DFT results

[harmonic transition-state theory on rev-vdW-DF2] reaction Ru(EtCp)(dmpd)* + H* → Ru(EtCp)* + Hdmpd* on Ru(10-11), Hdmpd: 2,4-dimethyl-1,3-pentadiene, dmpd: 2,4-dimethylpentadienyl (remark: this method missed its lab check on barriers; the path may rise further; only an estimate, as no saddle converged): 200 °C forward rate constant per site at unit coverages, log10(k/s⁻¹) = 3.7, 300 °C forward rate constant per site at unit coverages, log10(k/s⁻¹) = 5.3, 400 °C forward rate constant per site at unit coverages, log10(k/s⁻¹) = 6.4, log₁₀(k_−1/s⁻¹), reverse step, per site with θ = 1 for each reacting adsorbate, T = 300 °C = -18.7
[harmonic transition-state theory on r²SCAN+rVV10//rev-vdW-DF2] hydrogen loss from adsorbed N2H4 (N2H4* → NH2NH* + H*) on the Ir(111) slab carrying 1.2 preadsorbed C5H4Me groups per nm², lateral cell area: 1.61 nm² (remark: the same calculation in rev-vdW-DF2 missed its lab check on clean surfaces' barriers): log10 of the rate constant of the forward reaction in s⁻¹ at 200 °C = 6.2, log10 of the rate constant of the forward reaction in s⁻¹ at 300 °C = 7.2, log10 of the rate constant of the forward reaction in s⁻¹ at 400 °C = 7.9, log₁₀(k_−1/s⁻¹), reverse step, per site with θ = 1 for each reacting adsorbate, T = 300 °C = 4.6
[harmonic transition-state theory on rev-vdW-DF2] TiCl4* + AlH2* ⟶ AlH2Cl* + TiCl3* step at the Al-terminated γ-TiAl (110) slab (remark: this method missed its lab check on barriers): 200 °C forward rate constant per site at unit coverages, log10(k/s⁻¹) = 8.7, 300 °C forward rate constant per site at unit coverages, log10(k/s⁻¹) = 9.5, 400 °C forward rate constant per site at unit coverages, log10(k/s⁻¹) = 10.0
[harmonic transition-state theory on rev-vdW-DF2] the reaction Mo((CH3)3CN)(NH2)* → Mo(NH2)* + (CH3)3CN* on Mo/N-terminated β-Mo2N(001) (remark: this method missed its lab check on barriers; the program warned about an electronic state): log10 of the rate constant of the forward reaction in s⁻¹ at 200 °C = -4.4, log10 of the rate constant of the forward reaction in s⁻¹ at 300 °C = -1.5, log10 of the rate constant of the forward reaction in s⁻¹ at 400 °C = 0.6